Q: What does hybrid DFT (HSE06) give for HfNScSn in P-3m1?
A: The formation enthalpy is -1.22 eV/atom.

Task: estimate the DFT (r2SCAN) result for Ag2Cs2S3SeZr in P1.
Answer: bulk modulus 24 GPa

Q: What does DFT (PBEsol) give for Cu3Ni2Ru in P3m1 (remark: without LO-TO splitting)?
A: The highest Γ-point phonon frequency is 280 cm^-1.

Q: What does OFR2 give for AgSb3 in R-3m?
A: The computed VBM–CBM gap is 0.00 eV.

Task: estimate the DFT-LDA result for IrO6RhSr in P312 (remark: doubtful).
Answer: mean atomic volume 13.1 Å^3/atom

Q: What does DFT-LDA give for LaSeO3Cl in P21/m?
A: The formation enthalpy is -2.13 eV/atom.

Q: What does optB88-vdW give for CaMgSe2 in P4/mmm (-1.5% biaxial strain in the (100) plane, other dimensions held)?
A: The computed smallest direct gap is 1.497 eV.

Q: What does MACE-MPA-0 (machine-learned potential) give for IrRh2 in Immm?
A: The mean atomic volume is 14.2 Å^3/atom.

Task: estimate the DFT (r2SCAN) result for IrNaTe2 in P63/mmc (remark: doubtful).
Answer: static dielectric constant ε0 18.6

Q: What does DFT (r2SCAN) give for GeO5Sr3 in P-43m (at 20 GPa)?
A: The mean atomic volume is 14.3 Å^3/atom.

Q: What does PET-OMat-S (machine-learned potential) give for Be3Hg2ZnS6 in P3m1 (-2.4% biaxial strain in the (0001) plane)?
A: The mean atomic volume is 18.5 Å^3/atom.

Q: What does MEAM (force field) give for B2 AlPd?
A: The mean atomic volume is 13.2 Å^3/atom.